Calculated properties

tricopper silicide, slab model of the (100) surface, about 7 Å thick, with Au for the outermost Cu
functional: PBE
electronic density of states near the Fermi level (within about 0.2 eV): 0.349 states/eV per atom